Crystal	Case	Functional	Remark	Calculated gap between occupied and unoccupied bands of the doped supercell at the sampled k-points [eV]
Si3Ge (P-4m2) with Mn on 6.25% of the Ge sites (7.5×10²⁰ cm⁻³)	ordered alloy, periodic array of neutral dopants, at the undoped r2SCAN lattice, no spin-orbit coupling	HSE06 on r2SCAN geometries	not checked against measurements; its carriers are neither clearly free nor bound	0.102
β-Ga$_{2}$O$_{3}$ (space group C2/m) doped with 6.3×10²⁰ cm⁻³ S substituting for 1.11% of the O	neutral dopant array, 3 Ga nearest neighbours (1 tetrahedral), unrelaxed cell (undoped r2SCAN lattice), SOC off	TASK on r2SCAN geometries	not checked against measurements; other states lie between the host-like edges	3.634
rutile GeO$_{2}$ (P42/mnm) with W at 4.17% of the Ge positions and a dopant density of 1.5 × 10²¹ /cm³	neutral dopant array, unrelaxed cell (undoped r2SCAN lattice), site symmetry mmm, SOC off	LAK on r2SCAN geometries	not checked against measurements; another form is close in energy, and other methods may prefer it; other states lie between the host-like edges	0.185
3C-SiC (F-43m) with Mg on 6.25% of the C sites (3.0×10²¹ cm⁻³)	periodic array of neutral dopants, at the undoped r2SCAN lattice, site symmetry 3m, no spin-orbit coupling	HSE06 on r2SCAN geometries	not checked against measurements; another form is close in energy, and other methods may prefer it	0.541
Ge (Fd-3m) with Ti on 0.781% of the Ge sites (3.4×10²⁰ cm⁻³)	periodic array of neutral dopants, at the undoped r2SCAN lattice, no spin-orbit coupling, conduction band edge taken at L	TASK on r2SCAN geometries	not checked against measurements; other states lie between the host-like edges	0.738
2H-phase WSe$_{2}$ (P63/mmc) with 12.5% substitution of Ti for W (dopant density 2.0×10²¹ cm⁻³)	bulk layered material, ordered neutral dopants, lattice constants fixed at pristine r2SCAN+rVV10 values, SOC neglected	r2SCAN on r2SCAN+rVV10 geometries	not checked against measurements; its carriers are neither clearly free nor bound	0.072
Mo-substituted cubic SrTiO$_{3}$ (Pm-3m) ([Mo] = 2.1×10²¹ cm⁻³, 12.5% of Ti sites)	periodic charge-neutral doping, pristine r2SCAN lattice constants, SOC not included	HSE06 on r2SCAN geometries	not checked against measurements; a negative gap means that bands overlap; its carriers are neither clearly free nor bound	-0.222
diamond (Fd-3m) with Te on 0.781% of the C sites (1.4×10²¹ cm⁻³)	periodic array of neutral dopants, at the undoped r2SCAN lattice, site symmetry 3m, no spin-orbit coupling	LAK on r2SCAN geometries	not checked against measurements; another form is close in energy, and other methods may prefer it	0.504
P6_3mc AlN with a substitutional Te_N concentration of 6.7×10²⁰ cm⁻³ (1.39% of N sites)	periodic neutral doping, host r2SCAN lattice, single mirror plane at the site, without spin-orbit coupling	TASK on r2SCAN geometries	not checked against measurements; other states lie between the host-like edges	1.495